First-principles data

amorphous-phase In2O3, In atom (bonded to 5 O and 1 H; to 5 O without the defect; 2.02 Å from the defect) at interstitial H (charge -1; as H on metal; nearest metals In at 1.8 Å, In at 2.0 Å, In at 2.9 Å, In at 3.1 Å and In at 3.1 Å) by LAK on r2SCAN geometries (remark: such values missed their lab check, which had only other elements; a learned potential made the glass; usually not the lowest form at this charge; includes a lasting rearrangement of the glass) => quadrupole coupling C_Q of ¹¹⁵In 221 MHz